Calculations on ZnSiPAs (010) (Cc) (11.6 Å film) with DFT-r2SCAN yield a valence band maximum below the vacuum level of 5.6 eV.

With PBE+D3(BJ), we obtain for In substituting for Mo in TiMoSe4 (P-6m2) (1 in 4) a DOS near EF (about ±0.4 eV) of 0.607 states/eV per atom.

Calculations on the neutral B self-interstitial (B(i)) in AlB2-type ZrB2 (24-atom cell, B-rich) with DFT-PBEsol yield a formation energy E_f of 6.3 eV.

Calculations on Si substituting for Ga (Si(Ga)) in aluminum gallium phosphide (AlGa3P4) (P-43m) (1 in 12) with DFT-r2SCAN yield a lattice constant a of 5.444 Å, a mean dopant–neighbour distance over the 4 closest atoms of 2.283 Å and a per-atom volume change ΔV/V0 of -0.848 %.

With PBE+D3(BJ), we obtain for Cl substituting for S (Cl(S)) in MoSSe (R3m) (under -3% of biaxial strain in the (0001) plane (on the ordered crystal's own axes), 11.1% Cl) a lattice constant a of 3.120 Å, a lattice constant c of 18.80 Å, a mean dopant–neighbour distance over the 3 closest atoms of 2.454 Å and a per-atom volume change ΔV/V0 of 0.367 %.

With HSE06@PBE, we obtain for a (001)-oriented film of KO4Cl (about 7 Å thick, with Se for the outermost O) a valence band maximum below the vacuum level of 6.4 eV.

With DFT-PBE, we obtain for the (010) face of NbMo intermetallic (Cmmm) (18.2 Å film) a DOS near EF (about ±0.2 eV) of 0.759 states/eV per atom.

Calculations on the neutral N self-interstitial (N(i)) in Al5GaN3As3 (P3m1) (48-atom cell) with DFT-PBEsol yield a DOS near EF (about ±0.4 eV) of 0.143 states/eV per atom.

With DFT-PBEsol, we obtain for L12 PtNi3 (111) (6.2 Å film) a work function Φ of 5.3 eV.

With DFT-PBEsol, we obtain for Ti6CN5 (100) (C2/m) (4.5 Å film) (remark: doubtful: it includes the strain energy of another functional's geometry) a surface energy σ of 3.2 J m⁻².

With DFT-PBE, we obtain for the neutral N self-interstitial (N(i)) in Zr2CN (P4/mmm) (32-atom cell) a DOS near EF (about ±0.4 eV) of 0.248 states/eV per atom.

With optB88-vdW, we obtain for a neutral missing Pt atom (v(Pt)) in C1b PtMnSb (24-atom cell) a DOS near EF (about ±0.4 eV) of 0.352 states/eV per atom, a degree of spin polarisation around EF of 49.14 %, a total magnetization of the cell of 32.13 μ_B and a maximum local spin moment of 3.847 μ_B.

With DFT (LDA), we obtain for rock-salt AgCl (001) (Fm-3m) (14.0 Å film) (remark: doubtful: it includes the strain energy of another functional's geometry) a surface energy σ of 0.4 J m⁻².

Calculations on C54 TiGe2 (001) (Fddd) (8.8 Å film) with DFT-r2SCAN (remark: doubtful: it includes the strain energy of another functional's geometry) yield a surface energy σ of 1.7 J m⁻².

With SevenNet-l3i5 (machine-learned potential), we obtain for TaSiC2 (P3m1) a mean atomic volume of 12 Å³ per atom.

With DFT-PBEsol, we obtain for Al4PSbAs2 (Pm) (remark: doubtful) a static k value of 12.

With MACE-MPA-0 (machine-learned potential), we obtain for Ag substituting for Bi (Ag(Bi)) in half-Heusler BiPtY (1 in 8) a substitution energy of 1.6 eV.

With RPBE, we obtain for As substituting for Se (As(Se)) in cadmium chromium selenide (CdCr2Se4) (I41/amd) (1 in 16) a total magnetization of the cell of 23 μ_B and a maximum local spin moment of 3.183 μ_B.

With DFT-PBEsol, we obtain for Al (001) (6.0 Å film) a surface energy σ of 1.1 J m⁻². Experimentally, Al (Fm-3m) has a mean surface energy of 0.98 J/m².

With DFT-PBEsol, we obtain for a (110)-oriented film of AuIn2 intermetallic (about 9 Å thick) a lattice constant a of 4.617 Å, a b-axis length of 6.530 Å, an average nearest-neighbor distance of 2.821 Å and a thickness between the outermost atoms of 7.277 Å.

With PW91, we obtain for the (101) surface of L10 NiPt (P4/mmm) (17.4 Å film) (remark: doubtful: it includes the strain energy of another functional's geometry) a surface energy σ of 1.7 J m⁻².

Calculations on a (11-20)-oriented film of cesium magnesium chloride (CsMgCl3) (about 7 Å thick (on the ordered crystal's own axes), with I for the outermost Cl) with DFT-r2SCAN yield a valence band maximum below the vacuum level of 6.2 eV.

Calculations on the (11-20) surface of ZnSiN2 (R-3m) (7.1 Å film) with RPBE yield a valence band maximum below the vacuum level of 4.1 eV.

With DFT-PBE, we obtain for Hf substituting for Ta in Ta3Sn (Pm-3n) (16.7% Hf) (remark: doubtful: the average over energy may be far from the value at the Fermi level itself, and can even change the other way) a DOS near EF (about ±0.4 eV) of 1.057 states/eV per atom.